DFT results

* Mg2Pd2Ga3 (space group C2/m, no. 12): DFT (r2SCAN) density of states at the Fermi level 0.25 per eV per atom
* CeAg3Cl8 (space group R-3m, no. 166): r2SCAN+rVV10 density of states at the Fermi level 0.61 per eV per atom
* CaHfCu10 (space group Pmmm, no. 47): DFT (r2SCAN) density of states at the Fermi level 0.53 per eV per atom
* La2Mg3Al (space group R-3m, no. 166): DFT (r2SCAN) density of states at the Fermi level 0.66 per eV per atom
* Ba2CuGa3 (space group Pmm2, no. 25): DFT (r2SCAN) density of states at the Fermi level 0.50 per eV per atom
* Ba2Cu3As4 (space group Ibam, no. 72): DFT (r2SCAN) density of states at the Fermi level 0.29 per eV per atom
* Ca2MgAg3 (space group P63/mmc, no. 194): DFT (r2SCAN) density of states at the Fermi level 0.59 per eV per atom
* Sc3RhPt2 (space group Cmmm, no. 65): DFT (r2SCAN) density of states at the Fermi level 0.58 per eV per atom
* Sc2Ru3Sn5 (space group I-43m): DFT (r2SCAN) density of states at the Fermi level 0.47 per eV per atom
* BaAg2GaSn (space group P4/nmm, no. 129): DFT (r2SCAN) density of states at the Fermi level 0.54 per eV per atom
* La2Rh3AgGe4 (space group P-4m2): DFT (r2SCAN) density of states at the Fermi level 0.63 per eV per atom
* ScZrFeNi (space group P4mm, no. 99): DFT (r2SCAN) density of states at the Fermi level 0.56 per eV per atom
* VMoIr2 (space group P4/mmm, no. 123): DFT (r2SCAN) density of states at the Fermi level 0.82 per eV per atom
* Ca2AuAl (space group P21/m): DFT (r2SCAN) density of states at the Fermi level 0.66 per eV per atom
* Ho3Ni6Si2 (space group Im-3m, no. 229): DFT (r2SCAN) density of states at the Fermi level 0.25 per eV per atom
* W2RhIr2B5 (space group Imm2, no. 44): DFT (r2SCAN) density of states at the Fermi level 0.29 per eV per atom